Relaxed structures from a DFT study of Ga on Si's site near the interface of amorphous SiO2 on amorphous InGaZnO4

They can include metastable forms and reference structures, such as a clean host or a free molecule. Learned potentials proposed many of the starting structures, and made any amorphous part.

A periodic cell (Ga21In20O150Si34Zn20, charge +1), relaxed in HSE06:
245
Lattice="11 0 0 0 11 0 0 0 26.3236" pbc="T T T"
O 6.903 4.534 0.024
O 7.672 9.955 0.148
Si 9.368 10.08 0.051
O 4.745 10.296 0.104
O 9.803 0.542 0.424
O 6.738 1.873 0.41
Zn 8.87 2.132 0.536
O 1.6 7.455 0.538
O 4.672 3.738 0.576
Zn 0.47 5.787 0.587
Ga 6.303 0.127 0.716
O 2.161 2.474 0.74
O 2.101 10.402 0.828
In 5.434 5.781 0.945
O 9.57 6.02 1.023
O 6.71 7.43 1.117
O 10.05 9.028 1.11
In 8.685 7.609 1.867
Ga 0.961 8.743 1.882
Zn 3.014 3.859 1.973
O 9.096 3.193 2.141
In 1.879 0.988 2.206
O 1.066 4.715 2.204
O 6.066 10.787 2.49
O 4.329 5.401 2.683
Zn 4.608 9.405 2.705
O 2.729 8.473 2.845
Ga 10.707 3.593 2.873
O 10.974 7.504 3.074
O 0.745 10.262 3.137
O 6.021 2.83 3.227
O 0.474 2.013 3.384
Zn 7.871 2.426 3.355
O 3.499 10.95 3.355
O 3.156 2.546 3.463
O 8.177 8.559 3.643
Zn 3.675 6.997 3.746
Ga 5.542 4.497 3.815
O 7.009 5.597 3.918
Zn 0.791 5.912 3.877
Zn 7.403 10.3 3.87
In 5.019 1.21 4.022
O 8.546 0.847 4.247
Ga 2.236 9.845 4.161
O 5.152 8.232 4.262
O 10.346 4.504 4.508
In 10.621 0.628 4.702
Zn 6.845 7.4 4.816
In 9.95 8.167 4.767
O 2.405 6.147 4.923
Ga 2.538 2.219 5.17
In 8.402 4.915 5.34
O 6.155 10.919 5.295
O 1.731 0.58 5.441
O 4.75 4.598 5.471
O 7.242 3.185 5.699
O 2.675 9.023 5.709
O 10.591 9.823 5.718
O 8.576 6.938 5.817
O 4.24 1.893 5.936
Zn 5.025 9.321 5.986
O 0.162 6.989 6.078
O 1.836 3.558 6.285
Ga 3.129 4.997 6.283
In 7.836 1.25 6.364
O 10.018 1.872 6.352
Zn 10.827 3.653 6.367
Ga 1.865 7.537 6.471
Ga 5.612 3.53 6.769
O 6.215 7.994 6.982
O 9.351 4.769 7.299
In 2.018 10.494 7.262
O 2.981 6.415 7.428
O 8.221 10.519 7.395
Ga 9.951 6.622 7.474
Zn 10.07 9.799 7.589
O 4.247 10.198 7.603
Ga 4.5 1.012 7.658
O 6.103 1.876 7.74
O 6.47 4.88 7.83
O 3.932 3.903 7.868
Ga 7.515 8.906 7.891
O 1.497 8.63 8.103
O 2.751 1.27 8.288
Zn 10.288 1.642 8.35
O 9.179 8.126 8.265
O 0.32 0.009 8.434
Ga 2.325 3.059 8.41
Zn 5.629 6.694 8.363
Ga 7.932 4.041 8.624
O 8.426 2.225 8.652
O 0.49 3.258 8.736
O 0.292 6.132 8.735
In 2.186 7.004 9.347
O 4.265 7.729 9.48
Ga 6.782 1.538 9.625
O 6.841 9.287 9.588
Zn 4.782 4.159 9.727
Ga 10.73 4.681 9.694
O 5.038 0.738 9.841
In 4.732 9.671 9.763
O 8.88 4.933 9.964
Zn 0.823 9.691 9.952
O 6.538 3.345 10.149
O 3.074 3.072 10.212
O 6.262 6.316 10.347
O 3.438 5.603 10.427
O 2.78 10.124 10.714
O 10.145 10.439 10.716
In 2.979 1.134 10.777
O 1.274 8.067 10.995
In 8.333 9.537 10.956
Ga 7.869 5.998 11.132
O 7.621 0.887 11.216
Ga 4.687 6.815 11.21
O 0.54 5.085 11.288
O 9.842 2.724 11.494
Zn 2.411 4.351 11.491
O 8.916 7.424 11.624
Ga 10.425 0.985 11.708
O 1.185 1.488 11.87
In 7.849 2.975 11.918
O 4.697 8.558 12.067
In 0.093 6.968 12.309
O 5.631 2.649 12.624
O 7.467 4.918 12.591
In 2.614 8.99 12.687
Zn 10.948 3.881 12.767
O 4.438 5.805 12.84
O 3.547 1.031 12.915
O 7.441 9.441 12.857
O 9.843 0.103 13.291
Zn 7.835 0.346 13.338
O 2.112 4.01 13.357
O 1.939 7.113 13.413
Si 4.979 1.352 13.458
O 10.221 5.551 13.649
Zn 8.502 7.927 13.593
O 10.35 8.498 13.611
Ga 5.708 9.081 13.595
O 5.884 0.132 13.811
O 1.309 10.309 13.752
In 1.73 1.737 13.91
Ga 2.845 5.637 13.934
O 8.17 2.195 13.958
In 5.892 5.022 13.969
O 5.26 2.87 14.103
Si 10.755 9.984 14.079
O 10.827 2.581 14.236
O 6.692 7.604 14.487
O 4.085 9.159 14.582
Si 9.387 2.559 14.987
Si 9.855 5.466 15.218
O 9.135 4.063 15.538
O 3.794 5.552 15.471
O 8.836 6.722 15.559
O 10.307 10.113 15.63
O 2.589 1.752 15.713
O 6.637 5.279 15.767
Si 7.209 6.758 15.829
O 0.2 5.581 16.092
O 9.494 1.549 16.234
Si 4.068 9.547 16.176
O 5.361 10.49 16.38
O 7.872 10.598 16.624
O 2.754 10.329 16.671
Si 9.439 10.994 16.663
O 4.529 3.599 16.995
Si 3.789 5.029 16.998
Si 2.578 0.908 17.069
O 4.279 8.275 17.128
O 6.786 7.466 17.197
Si 6.501 0.068 17.345
O 6.325 1.676 17.423
O 2.262 4.901 17.553
Si 0.733 5.424 17.604
O 1.23 1.091 17.935
Si 5.001 2.437 17.992
O 4.664 5.956 18.017
Si 5.348 7.411 17.974
O 3.8 1.354 18.054
O 10.01 10.737 18.139
O 0.671 6.909 18.247
O 10.762 4.447 18.46
O 6.403 10.487 18.843
Si 0.032 0.707 18.935
O 10.157 2.013 19.301
O 5.359 3.059 19.439
O 5.729 8.016 19.429
Si 1.159 7.326 19.716
O 2.627 8.008 19.654
Si 10.44 3.523 19.754
Si 5.834 9.543 20.008
O 0.578 10.986 20.262
O 3.17 4.09 20.443
O 0.153 8.386 20.406
O 4.31 9.881 20.44
O 9.186 4.071 20.643
O 1.268 5.993 20.611
O 0.732 3.457 20.712
Si 4.736 3.843 20.693
O 5.368 5.319 20.926
Si 3.315 8.718 20.943
Si 1.8 4.567 21.125
Si 0.631 9.705 21.234
O 6.709 9.732 21.336
O 4.043 7.559 21.814
O 2.134 9.433 21.779
O 4.959 2.979 22.036
Si 5.062 6.351 22.133
Si 8.851 3.955 22.225
O 7.551 3.037 22.487
O 6.49 6.977 22.498
O 10.726 9.944 22.526
O 1.968 4.702 22.715
O 8.925 8.06 22.829
Si 6.72 10.36 22.843
O 6.065 0.834 22.894
O 8.58 5.419 22.909
Si 6.132 2.43 22.994
O 10.171 3.416 22.985
Si 7.916 6.87 23.203
O 8.288 10.611 23.169
O 4.43 5.493 23.381
Si 9.441 9.513 23.362
Si 2.966 5.015 23.927
O 6.036 9.387 23.909
O 5.832 2.897 24.52
Si 10.575 3.445 24.555
O 0.733 2.354 24.831
O 2.986 3.648 24.809
O 2.416 6.3 24.76
O 7.678 6.893 24.819
O 9.795 9.469 24.932
O 2.968 0.883 25.142
O 2.858 9.052 25.101
O 10.899 4.927 25.169
O 9.135 3.179 25.293
Si 2.24 2.334 25.442
In 6.243 8.397 25.633
In 8.729 5.252 25.678
Si 2.797 7.542 25.728
Si 3.159 10.445 25.917
Si 5.974 3.2 26.098
O 4.352 7.258 26.207

A periodic cell (Ga41In40O300Si69Zn40, charge +1), relaxed in HSE06:
490
Lattice="11 11 0 -11 11 0 0 0 26.3236" pbc="T T T"
O -4.121 4.556 0.027
O 4.746 10.32 0.046
O -4.125 15.563 0.011
Si -1.691 10.086 0.081
Si 9.336 10.1 0.077
O -6.257 10.326 0.052
O -3.382 9.981 0.183
O 7.642 9.973 0.154
O -1.237 11.556 0.384
O 9.76 11.567 0.437
O -4.283 12.904 0.426
O 6.705 12.9 0.393
O 1.554 7.494 0.53
O 1.575 18.487 0.534
Zn -2.167 2.164 0.582
Zn 0.435 5.812 0.589
Zn -2.148 13.155 0.557
O -6.351 14.765 0.579
O 4.639 14.774 0.553
Zn 0.444 16.811 0.595
O 2.163 2.502 0.739
Ga -4.733 11.164 0.73
Ga 6.281 11.157 0.705
O 2.15 13.504 0.723
O -8.886 10.441 0.828
O 2.111 10.447 0.817
In -5.598 5.812 0.921
In 5.402 5.808 0.935
O -1.467 6.053 1.012
O -1.46 17.054 1.012
O -4.332 7.462 1.12
O 6.668 7.461 1.116
O -0.981 20.054 1.143
O -1.006 9.059 1.16
In -2.366 7.615 1.89
Ga 0.928 8.748 1.902
In -2.359 18.625 1.872
Ga 0.94 19.744 1.91
Zn 2.998 3.882 1.985
Zn 3.004 14.879 1.962
O -1.935 3.216 2.185
O 1.048 4.737 2.196
In -9.108 12.011 2.208
In 1.882 12.015 2.197
O -1.932 14.22 2.156
O 1.051 15.739 2.203
O -4.96 10.801 2.498
O 6.055 10.797 2.472
O 4.317 5.417 2.684
Zn -6.403 9.412 2.731
Zn 4.608 9.407 2.715
O 4.327 16.426 2.677
O 2.711 8.482 2.837
Ga -0.307 3.611 2.878
O -8.288 8.486 2.859
Ga -0.31 14.615 2.871
O -0.045 7.511 3.086
O -10.257 10.276 3.141
O 0.734 10.273 3.123
O -0.026 18.509 3.094
O -4.995 13.843 3.22
O 6.001 13.86 3.194
O 3.502 10.957 3.339
O 0.439 13.017 3.342
O 0.471 2.029 3.367
O -7.509 10.959 3.368
Zn -3.14 13.461 3.402
O 3.127 13.549 3.43
Zn 7.86 13.497 3.465
O -7.853 13.554 3.466
Zn 3.657 7.012 3.746
O -2.842 8.565 3.676
O 8.171 8.568 3.652
Ga -5.46 15.514 3.81
Ga 5.554 15.529 3.802
Zn 3.663 18.007 3.752
Zn 0.783 5.926 3.882
Zn -3.613 10.312 3.882
Zn 7.406 10.315 3.852
O -3.992 16.608 3.927
Zn 0.796 16.917 3.894
O -3.988 5.643 3.951
In -5.983 12.223 4.031
In 5.027 12.221 3.998
Ga 2.23 9.868 4.148
Ga -8.772 9.862 4.183
O 8.556 11.85 4.247
O -5.87 8.243 4.273
O 5.143 8.229 4.253
O -2.463 11.853 4.25
O -0.656 4.54 4.505
O -0.654 15.523 4.51
In -0.366 0.622 4.673
In -0.383 11.642 4.686
Zn 6.841 7.408 4.835
In -1.049 8.197 4.779
In -1.054 19.167 4.786
O 2.397 6.152 4.923
Zn -4.174 7.426 4.872
O 2.409 17.16 4.942
Ga -8.457 13.216 5.18
Ga 2.548 13.227 5.156
O -4.864 10.92 5.298
O 6.156 10.916 5.262
In -2.596 4.969 5.383
O -9.258 11.571 5.442
O 1.728 11.589 5.395
In -2.6 15.935 5.365
O -6.253 15.596 5.468
O 4.751 15.603 5.457
O 7.287 14.189 5.605
O -8.347 9.027 5.734
O 2.651 9.032 5.691
O -0.39 9.845 5.731
O -3.748 14.183 5.667
O -0.423 20.833 5.728
O -2.42 17.948 5.819
O -2.407 6.992 5.88
O -6.757 12.897 5.949
O 4.25 12.906 5.892
Zn -5.992 9.331 5.989
Zn 5.045 9.335 5.963
O 0.167 7.029 6.098
O 0.176 18.006 6.114
O -0.91 1.874 6.314
O 1.853 3.566 6.28
Zn -0.153 3.67 6.334
Ga 3.13 5.005 6.277
O -0.961 12.887 6.34
O 1.849 14.573 6.252
Ga 3.136 15.989 6.286
In -3.138 12.272 6.377
In 7.906 12.265 6.353
Zn -0.149 14.667 6.361
Ga 1.873 7.554 6.481
Ga 1.879 18.535 6.514
Ga 5.633 14.534 6.73
Ga -5.386 14.531 6.764
O -4.788 7.975 6.955
O 6.229 7.984 6.953
In 2.001 10.509 7.23
O -1.585 4.798 7.289
In -8.99 10.493 7.287
O -2.774 10.494 7.325
O -1.611 15.785 7.305
O 2.982 6.418 7.425
O 8.189 10.522 7.428
Ga -1.033 6.658 7.496
O 2.983 17.389 7.452
Ga -1.001 17.619 7.52
Zn -0.93 9.828 7.605
O -6.748 10.184 7.615
O 4.245 10.18 7.558
Ga 4.496 11.999 7.628
O 6.121 12.857 7.615
Zn -0.953 20.826 7.6
O -4.448 4.919 7.704
Ga -6.49 11.997 7.674
O -4.892 12.877 7.728
Ga -3.491 8.902 7.846
O -4.478 15.899 7.759
Ga 7.525 8.877 7.893
O -7.046 14.919 7.884
O 3.966 14.89 7.882
O 1.531 8.653 8.122
O 2.74 12.275 8.175
O 1.559 19.62 8.179
Zn -0.661 1.657 8.331
O -1.821 8.153 8.349
O -8.242 12.266 8.287
Zn -0.687 12.669 8.346
O -1.796 19.126 8.258
Ga 2.361 3.056 8.425
Zn -5.321 6.644 8.38
Zn 5.665 6.684 8.351
O 0.322 11.026 8.44
Ga 2.357 14.03 8.435
O -10.684 10.995 8.457
O 8.466 13.229 8.465
Ga -3.055 4.032 8.599
O -2.566 13.227 8.597
Ga -3.06 15.045 8.616
O 0.531 3.264 8.732
O 0.524 14.269 8.711
O 0.32 6.178 8.753
O 0.332 17.142 8.8
In 2.228 7.016 9.356
Ga 6.808 12.497 9.422
In 2.278 17.965 9.393
O -6.65 7.666 9.492
O 4.295 7.709 9.467
Ga -0.237 4.698 9.643
O 6.836 9.166 9.593
O -4.129 9.271 9.553
Ga -4.224 12.554 9.611
In 4.749 9.666 9.714
O 5.018 11.748 9.682
Ga -0.229 15.656 9.713
In -6.236 9.632 9.767
O -5.953 11.72 9.824
Zn 4.81 15.066 9.771
Zn -6.22 15.172 9.759
O -2.069 4.89 9.925
O 6.608 14.322 9.947
Zn 0.904 9.707 9.953
O -2.083 15.902 9.965
Zn 0.867 20.613 9.979
O -4.452 14.377 10.093
O 3.081 14.035 10.233
O -7.907 14.056 10.23
O -4.708 17.276 10.333
O -4.663 6.246 10.432
O 3.446 5.606 10.468
O 3.547 16.56 10.519
O -8.174 10.105 10.729
O 2.834 10.139 10.738
O -0.824 10.353 10.715
In -2.515 9.189 10.814
O 10.25 10.331 10.824
In -8.004 12.117 10.818
O 7.648 11.713 10.869
O 1.307 8.054 11.008
In 8.308 9.65 10.956
In 3.164 12.142 10.967
Ga -3.075 17.028 11.102
O 1.392 18.997 11.08
Ga -3.09 5.774 11.225
Ga 4.737 6.82 11.21
O -3.367 12.002 11.179
O 0.517 4.998 11.297
Ga -6.216 6.744 11.302
O 0.608 16.023 11.309
O -1.063 13.671 11.397
O -1.267 2.528 11.475
Zn 2.392 4.333 11.505
Zn 2.472 15.317 11.543
O -2.028 7.239 11.65
O -2.012 18.409 11.624
Ga -0.503 11.925 11.675
Ga -0.504 0.881 11.807
In -3.056 13.993 11.849
O 1.219 1.511 11.927
O 1.252 12.428 11.922
In 7.704 13.639 11.861
O 4.748 8.566 12.038
O -6.265 8.494 12.054
In 0.154 6.911 12.331
O 5.669 13.471 12.342
In 0.174 17.914 12.354
Zn -0.365 3.835 12.627
O -3.459 4.624 12.594
O -5.317 13.686 12.636
O -3.436 15.911 12.553
In -8.314 8.963 12.721
In 2.677 8.975 12.69
O -3.491 9.396 12.662
Zn -0.012 14.811 12.732
O 4.529 5.833 12.856
O 7.542 9.438 12.901
O 3.601 12.043 13.043
O -7.414 12.076 12.959
Zn -3.096 11.307 13.096
O 4.542 16.744 13.072
O -1.09 11.08 13.279
O 2.295 4.034 13.382
O 1.99 7.105 13.402
O 9.887 11.026 13.395
Si -5.944 12.351 13.424
O 2.355 15.285 13.437
O 2.197 17.962 13.429
Ga -5.225 9.115 13.521
Si 5.088 12.515 13.544
O -0.769 5.503 13.645
Zn -2.493 7.92 13.59
O -0.637 8.454 13.589
Ga 5.737 9.166 13.557
O -0.712 16.495 13.627
Zn -2.458 18.882 13.56
O -5.033 11.106 13.668
O 5.913 11.116 13.7
O -0.571 19.391 13.689
O -9.64 10.19 13.76
O 1.325 10.237 13.816
Zn 7.877 11.185 13.815
In 1.812 2 13.918
Ga 2.95 5.674 13.945
O -2.745 13.152 13.861
In 5.886 15.229 13.905
In -5.002 15.978 13.9
Si 3.081 16.672 13.902
In 1.745 12.445 14.004
O 8.188 13.087 14.037
Si -0.251 9.93 14.089
O -5.64 13.829 14.144
Si -0.173 20.891 14.136
O -0.179 2.649 14.165
O -0.09 13.564 14.179
O 6.672 7.617 14.455
O -4.281 7.799 14.488
O -6.891 9.245 14.505
O 4.094 9.169 14.556
O 5.101 13.527 14.771
Si -1.548 13.52 14.907
Si -1.57 2.538 14.993
Si -1.201 5.433 15.199
Si -1.153 16.436 15.179
O -2.285 6.639 15.447
O -1.902 4.024 15.548
O -4.61 5.312 15.505
O 3.76 5.673 15.54
O -1.853 15.018 15.463
O 3.436 16.654 15.486
O -2.199 17.683 15.464
O -0.741 10.046 15.628
Si -3.932 6.713 15.673
O -4.392 16.274 15.741
O -0.648 21.029 15.693
O -8.542 12.878 15.793
Si -3.823 17.759 15.775
O 2.149 12.819 15.91
O 0.109 5.618 16.116
Si 4.095 9.597 16.139
Si -6.918 9.662 16.089
O 0.128 16.618 16.117
O -1.311 1.538 16.23
O -1.432 12.525 16.167
O 5.394 10.536 16.327
O -5.666 10.667 16.269
O 7.897 10.739 16.499
O -8.25 10.409 16.596
O 2.775 10.382 16.612
O -3.154 10.666 16.605
Si -1.573 10.992 16.641
Si 9.5 10.995 16.663
Si 3.745 5.107 17.036
O -6.528 14.67 17.031
O 4.409 14.721 17.044
Si 3.619 16.108 17.006
O -4.259 7.329 17.123
O 4.316 8.348 17.123
O -6.656 8.418 17.056
Si -8.46 11.957 17.088
O 6.797 7.455 17.163
Si 2.502 11.905 17.158
Si -4.528 11.162 17.291
Si 6.514 11.162 17.282
O -4.689 12.77 17.409
O 6.318 12.761 17.406
O 2.21 4.971 17.583
Si 0.673 5.474 17.616
Si 0.617 16.473 17.636
O 2.137 15.94 17.654
Si -5.676 7.457 17.9
Si 4.964 13.511 17.929
Si 5.366 7.454 17.955
O -9.775 12.043 18.018
O -7.214 12.395 18.05
O 3.809 12.386 17.995
Si -6.027 13.494 17.994
O 4.491 17.086 17.965
O 4.634 6.024 18.054
O -1.027 10.746 18.129
O 9.961 10.745 18.177
O 1.307 11.906 18.239
O 0.609 6.96 18.261
O 0.548 17.963 18.272
O -0.286 4.489 18.479
O -0.374 15.504 18.474
O -4.666 10.543 18.771
O 6.476 10.526 18.767
Si -0.015 0.717 18.979
Si -0.06 11.68 19.03
O -0.878 2.043 19.3
O -0.9 13.04 19.266
O -5.267 8.059 19.352
O 5.785 8.066 19.398
O 5.326 14.082 19.407
O -5.649 14.081 19.452
O 2.612 8.068 19.609
O 2.56 19.067 19.618
Si 1.161 7.355 19.712
Si -0.636 14.545 19.749
Si 1.104 18.362 19.72
Si -0.601 3.553 19.761
Si -5.191 9.581 19.942
Si 5.875 9.605 19.942
O 4.337 9.936 20.337
O -10.522 11.016 20.335
O -6.715 9.905 20.388
O 0.262 10.999 20.449
O 3.141 4.034 20.462
O 0.166 8.375 20.469
O 3.123 15.059 20.457
O 0.116 19.402 20.466
O 1.324 6.008 20.574
O 1.266 17.017 20.588
O 0.687 3.489 20.722
O -1.85 4.093 20.663
O 0.669 14.491 20.689
Si -6.285 14.848 20.706
Si 4.7 14.842 20.666
O -1.877 15.079 20.665
O 5.304 5.344 20.915
Si -7.716 8.755 20.899
Si 3.329 8.798 20.87
O 5.307 16.332 20.879
Si 1.785 4.573 21.12
Si 1.757 15.579 21.108
Si 0.602 9.695 21.316
O -4.31 9.777 21.268
O 6.714 9.805 21.295
Si 0.604 20.724 21.281
O 2.17 9.554 21.699
O -6.986 7.586 21.754
O 4.044 7.637 21.759
O -8.869 9.477 21.766
O -6.041 13.992 22.05
O 4.954 13.989 22.012
Si -5.986 6.366 22.084
Si 5.026 6.403 22.103
Si -2.178 3.955 22.243
Si -2.173 14.98 22.25
O -4.549 6.968 22.453
O 6.474 6.987 22.461
O 7.538 14.015 22.49
O -3.462 14.06 22.532
O -0.257 20.935 22.606
O 1.932 4.733 22.711
O -0.173 9.778 22.708
O 1.904 15.729 22.703
O -2.115 8.026 22.828
Si -4.243 10.369 22.788
Si 6.717 10.382 22.822
O -2.103 19.082 22.843
O -4.9 11.84 22.9
O 6.037 11.842 22.919
O -2.44 16.444 22.939
O -0.856 3.425 23.004
O -2.48 5.402 22.952
Si -4.877 13.437 23.013
Si 6.107 13.441 22.991
O -0.846 14.446 22.997
O -2.656 10.595 23.07
Si -3.15 6.861 23.204
O 8.285 10.636 23.161
Si -3.121 17.896 23.207
O 4.373 16.521 23.335
O 4.381 5.564 23.36
Si -1.572 9.455 23.393
Si 9.421 9.526 23.391
Si 2.931 5.061 23.919
O -4.897 9.381 23.861
O 6.048 9.373 23.864
Si 2.916 16.05 23.902
O -5.205 13.896 24.534
O 5.802 13.937 24.506
Si -0.449 3.464 24.573
Si -0.444 14.468 24.567
O 2.383 17.34 24.741
O 0.72 2.385 24.843
O 2.966 3.694 24.804
O 2.373 6.339 24.756
O -3.406 6.896 24.816
O 0.712 13.373 24.829
O 2.953 14.685 24.787
O -3.377 17.917 24.819
O -1.332 9.403 24.981
O -1.248 20.473 24.964
O -8.171 9.089 25.089
O 2.83 9.085 25.088
O -8.044 11.922 25.127
O 2.959 11.92 25.117
O -0.129 4.955 25.169
O -0.117 15.951 25.178
O -1.88 3.197 25.325
O -1.882 14.204 25.309
Si 2.231 2.373 25.441
Si 2.223 13.365 25.428
In -4.789 8.445 25.63
In 6.2 8.437 25.63
In -2.303 5.278 25.664
Si 2.757 7.58 25.725
In -2.298 16.281 25.666
Si 2.764 18.578 25.715
Si -7.854 10.482 25.901
Si 3.148 10.482 25.895
Si -5.048 14.223 26.106
Si 5.946 14.228 26.087
O -6.679 7.293 26.188
O 4.31 7.288 26.206
